Computed values

| crystal | symmetry | case | functional | remark | result |
|---|---|---|---|---|---|
| Cu2CdSiS2Te2 | C2 | +2% uniaxial deformation along [001] | r2SCAN meta-GGA | - | energy relative to the unstrained cell 1.413 meV/atom; uniaxial stress, positive in tension 0.993 GPa |
| RbLiSnCl6 | P312 | -1.6% biaxial strain in the (0001) plane | DFT (PBEsol) | - | energy relative to the unstrained cell 1.315 meV/atom; mean in-plane stress, positive in tension -0.457 GPa |
| antiperovskite Sr3SnO | Pm-3m | +2.4% (001) biaxial strain | DFT-LDA | - | energy relative to the unstrained cell 10.27 meV/atom; mean in-plane stress, positive in tension 2.595 GPa |
| GaAlAs2 | P3m1 | +1% biaxial strain in the (0001) plane | DFT (PBEsol) | - | energy relative to the unstrained cell 2.079 meV/atom; mean in-plane stress, positive in tension 1.572 GPa |
| 1T-SnSe2 | P-3m1 | +1.5% shear strain between [11-20] and [1-100] | r²SCAN+D3(BJ) | - | energy relative to the unstrained cell 0.754 meV/atom; shear stress 0.612 GPa |
| zirconium nitride Zr2N | I4_1/amd | +4.5% (001) biaxial strain | PET-OMat-S (machine-learned potential) | - | energy relative to the unstrained cell 57.56 meV/atom; mean in-plane stress, positive in tension 10.86 GPa |
| Ga2BN2P | Imm2 | +2% uniaxial deformation along [001] | r2SCAN meta-GGA | - | energy relative to the unstrained cell 3.623 meV/atom; uniaxial stress, positive in tension 5.094 GPa |
| hexagonal CdS | - | +1% (11-20) biaxial strain | r2SCAN meta-GGA | - | energy relative to the unstrained cell 1.065 meV/atom; mean in-plane stress, positive in tension 0.807 GPa |
| MgAl2O4 spinel | - | -0.8% uniaxial deformation along [110] | DFT (PBEsol) | - | energy relative to the unstrained cell 0.574 meV/atom; uniaxial stress, positive in tension -2.163 GPa |
| Na2Bi2O2SSe | P4mm | +0.75% uniaxial deformation along [001] | PET-OMAD-S+D3(BJ) (machine-learned potential) | - | energy relative to the unstrained cell 0.230 meV/atom; uniaxial stress, positive in tension 0.552 GPa |
| Ga5AlP4Sb2 | Pmm2 | -0.75% biaxial strain in the (001) plane | r2SCAN meta-GGA | - | energy relative to the unstrained cell 1.029 meV/atom; mean in-plane stress, positive in tension -0.969 GPa |
| intermetallic VNi6Bi | P4/mmm | -2% (001) biaxial strain | N12 | - | energy relative to the unstrained cell 7.450 meV/atom; mean in-plane stress, positive in tension -5.174 GPa |
| tetragonal BaO2 | - | +1.5% strain along [110], no Poisson relaxation | DFT (PBEsol) | - | energy relative to the unstrained cell 1.355 meV/atom; uniaxial stress, positive in tension 2.150 GPa |
| intermetallic Mo2IrRh | P4/mmm | +1.6% (001) biaxial strain | MACE-MPA-0 (machine-learned potential) | - | energy relative to the unstrained cell 12.71 meV/atom; mean in-plane stress, positive in tension 8.352 GPa |
| ordered AlP0.75As0.25 | P-4m2 | -0.8% uniaxial deformation along [100] | DFT (PBEsol) | - | energy relative to the unstrained cell 0.514 meV/atom; uniaxial stress, positive in tension -0.957 GPa |
| Sr4Sb2O | I4mm | -1% uniaxial deformation along [001] | SevenNet-0+D3(BJ) (machine-learned potential) | doubtful | energy relative to the unstrained cell 0.564 meV/atom; uniaxial stress, positive in tension -0.610 GPa |